Computed values

TaNbN2 (P-3m1), P-3m1 order with 12% unlike pairs / PET-MAD-S 1.6 (machine-learned potential) / volume 10.7 Å³/atom